Simulation summary

crystal, symmetry, system, functional, remark, result
HgB₂TiO₆, "R3̄, No. 148", under biaxial strain of +0.75% in the (0001) plane, DFT (PBEsol), -, perpendicular strain ε⊥ along the (0001) normal -1.024 %
NbMoTe₄, -, nanosheet, r2SCAN meta-GGA, -, vacuum work function 5.1 eV
Ni₃Sn, "R3̄m, No. 166", -, DFT-LDA, -, magnetization M 0.2 Bohr magnetons per atom
Zr₃Mn₃Bi₂, "R32, No. 155", at the lattice parameters of Zr₃Mo₃Bi₂, DFT (PBE), -, magnetization M 0.8 Bohr magnetons per atom
LiCu₃Al₄O₈, "C2, No. 5", -, DFT (PBEsol), -, ΔEf -2.2 eV per atom
Sr₂HfSnO₆, "I4/m, No. 87", +1% uniaxial strain parallel to [110], DFT-LDA, -, volume per atom 13 Å³/atom
Ag3FBr2, P-3m1, -, RPBE, -, average electron effective mass 0.25 m₀
TaWCo, "P3m1, No. 156", at the lattice parameters of TaWMo, DFT (PBE), -, magnetization M 0.3 Bohr magnetons per atom
WMoSeTe2S, P3m1, +0.5% biaxial strain in the (0001) plane, GW (G0W0@PBE), doubtful, calculated energy gap 0.8 eV
MgZnSnO4, Imma, -, SevenNet-l3i5 (machine-learned potential), -, volume per atom 12 Å³/atom
CsPbClBr₂, "P4/mmm, No. 123", under an applied pressure of 2 GPa, PET-OMAD-S (machine-learned potential), -, volume per atom 36 Å³/atom
Hf₂Pb₃C₃Sn₂, "R3m, No. 160", -, r2SCAN meta-GGA, doubtful: it includes the strain energy of another functional's geometry, ΔEf 0.9 eV per atom